{"formula": "CaMn2P2", "sg": "P-3m1", "xc": "HSE06 hybrid DFT", "HSE06 band gap [eV]": 0.78}
{"formula": "NpF4", "sg": "I422", "xc": "HSE06 hybrid DFT", "HSE06 band gap [eV]": 3.74}
{"formula": "La4PI5", "sg": "C2/m", "xc": "HSE06 hybrid DFT", "HSE06 band gap [eV]": 0.00}
{"formula": "platinum hexafluoride", "sg": "R-3", "xc": "HSE06 hybrid DFT", "HSE06 band gap [eV]": 1.25}
{"formula": "EuAlSiN3", "sg": "P2_1", "xc": "HSE06 hybrid DFT", "HSE06 band gap [eV]": 2.48}
{"formula": "CuNiCr4S8", "sg": "F-43m", "xc": "HSE06 hybrid DFT", "HSE06 band gap [eV]": 0.00}
{"formula": "Cr3O5", "sg": "C2/c", "xc": "HSE06 hybrid DFT", "HSE06 band gap [eV]": 0.07}
{"formula": "Cs2InCrCl6", "sg": "Fm-3m", "xc": "HSE06 hybrid DFT", "HSE06 band gap [eV]": 1.97}